{"formula": "Σ5(210) grain boundary in Cu with a vacancy at the tight site in a 2-fold supercell", "xc": "LDA (SIESTA, on a learned potential's structure, single-ζ)", "RA [fΩ m²]": 0.178}
{"formula": "a (10-12) grain boundary in Ru with C in hole 1", "xc": "r²SCAN (our DFT code, on a learned potential's structure, cutoff ev: 520, lead ang: 30, mesh ang: 28, transmission mesh ang: 130)", "RA [fΩ m²]": 0.667}